r²SCAN with spin–orbit coupling + Boltzmann transport with a constant mean free path gives δ-Ga3Ni5 (r²SCAN meta-GGA geometry, axes labelled b, a, c from longest to shortest) (remark: the same calculation in r2SCAN missed its lab check; a component's sign depends on the scattering that is assumed) a weak-field ordinary Hall coefficient at 295 K with the magnetic field along the a axis of -2.26 ×10⁻¹⁰ m³/C, an ordinary R_H at 295 K (H ∥ b, low-field limit, negative if electron-like) of -3.35 ×10⁻¹⁰ m³/C, a R_H (ordinary, B → 0, B ∥ c, T = 295 K, negative if electron-like) of -0.547 ×10⁻¹⁰ m³/C and a directionally averaged low-field Hall coefficient R_0 at T = 295 K of -2.05 ×10⁻¹⁰ m³/C.
PBEsol + Boltzmann transport with a constant mean free path predicts that D022 HfAl3 (structure optimized with r2SCAN) (remark: the same calculation in r2SCAN missed its lab check; a component's sign depends on the scattering that is assumed) has a weak-field ordinary Hall coefficient at 295 K with the magnetic field along the a axis of 2.26 ×10⁻¹⁰ m³/C, a R_H (ordinary, B → 0, B ∥ c, T = 295 K, negative if electron-like) of 2.67 ×10⁻¹⁰ m³/C and a directionally averaged low-field Hall coefficient R_0 at T = 295 K of 2.40 ×10⁻¹⁰ m³/C.
HSE06 + Boltzmann transport with a constant mean free path predicts that B2 ZnCu (structure optimized with r2SCAN) (remark: the same calculation in r2SCAN missed its lab check) has an ordinary Hall coefficient for ω_cτ ≪ 1 at 295 K (R_H < 0 for electrons) of 0.444 ×10⁻¹⁰ m³/C.
LAK + Boltzmann transport with a constant mean free path predicts that InPdCa (Pnma) (relaxed using the r2SCAN functional, b the shortest axis and c the longest) (remark: the same calculation in r2SCAN missed its lab check; a component's sign depends on the scattering that is assumed; so anisotropic that a polycrystal's value can lie far from the mean) has a weak-field ordinary Hall coefficient at 295 K with the magnetic field along the a axis of 3.41 ×10⁻¹⁰ m³/C, an ordinary R_H at 295 K (H ∥ b, low-field limit, negative if electron-like) of 0.133 ×10⁻¹⁰ m³/C, a R_H (ordinary, B → 0, B ∥ c, T = 295 K, negative if electron-like) of 2.54 ×10⁻¹⁰ m³/C and a directionally averaged low-field Hall coefficient R_0 at T = 295 K of 2.03 ×10⁻¹⁰ m³/C.
r²SCAN with spin–orbit coupling + Boltzmann transport with a constant mean free path predicts that BaCd2 (Imma) (r2SCAN structure, axes a < b < c) (remark: the same calculation in r2SCAN missed its lab check; the mean Hall coefficient's sign depends on the scattering that is assumed) has a weak-field ordinary Hall coefficient at 295 K with the magnetic field along the a axis of -5.11 ×10⁻¹⁰ m³/C, an ordinary R_H at 295 K (H ∥ b, low-field limit, negative if electron-like) of 3.29 ×10⁻¹⁰ m³/C, a R_H (ordinary, B → 0, B ∥ c, T = 295 K, negative if electron-like) of -13.8 ×10⁻¹⁰ m³/C and a directionally averaged low-field Hall coefficient R_0 at T = 295 K of -5.20 ×10⁻¹⁰ m³/C.
r²SCAN + Boltzmann transport with a constant mean free path predicts that half-Heusler SnInLi (structure optimized with r2SCAN) (remark: this method missed its lab check; its Fermi surface is small, so slight doping could change this greatly; the bands' parts of the mean Hall coefficient nearly cancel, so unequal scattering could change even its sign) has an ordinary Hall coefficient for ω_cτ ≪ 1 at 295 K (R_H < 0 for electrons) of -49.0 ×10⁻¹⁰ m³/C.
r²SCAN + Boltzmann transport with electron-phonon scattering gives epsilon1-Cu3Ge (cell edges ordered a < c < b) (remark: this method missed its lab check on Hall coefficients for a constant mean free path) a weak-field ordinary Hall coefficient at 295 K with the magnetic field along the a axis of 1.38 ×10⁻¹⁰ m³/C, an ordinary R_H at 295 K (H ∥ b, low-field limit, negative if electron-like) of 0.528 ×10⁻¹⁰ m³/C, a R_H (ordinary, B → 0, B ∥ c, T = 295 K, negative if electron-like) of 1.14 ×10⁻¹⁰ m³/C, a directionally averaged low-field Hall coefficient R_0 at T = 295 K of 1.02 ×10⁻¹⁰ m³/C and a phonon-limited Hall mobility at 295 K from direction-averaged transport coefficients of 14 cm²/Vs.
LAK + Boltzmann transport with a constant mean free path gives BiY2O2 (I4/mmm) (structure optimized with r2SCAN) (remark: the same calculation in r2SCAN missed its lab check; may not be converged; so anisotropic that a polycrystal's value can lie far from the mean; numerically unsure, as it hardly conducts in one direction) a weak-field ordinary Hall coefficient at 295 K with the magnetic field along the a axis of -4.27 ×10⁻¹⁰ m³/C, a R_H (ordinary, B → 0, B ∥ c, T = 295 K, negative if electron-like) of 0.008 ×10⁻¹⁰ m³/C and a directionally averaged low-field Hall coefficient R_0 at T = 295 K of -2.84 ×10⁻¹⁰ m³/C.